First-principles data

## 2H-molybdenum disulfide in P63/mmc, point defect H(i), 2H polytype, at the measured lattice, charge 0, Cs symmetry, local vibrational mode: the highest of 3, mainly a stretch of S-H
r²SCAN results
remark: the harmonic and anharmonic values are both rough; the neighbours' giving way would lower it by roughly 3%
1D anharmonic fundamental frequency along this mode: 1834 cm⁻¹
anharmonic first-overtone frequency: 3370 cm⁻¹
anharmonic fundamental frequency with H replaced by D: 1368 cm⁻¹
anharmonicity-corrected H/D isotopic wavenumber ratio: 1.341
relative anharmonic shift from the harmonic wavenumber: -12.1 %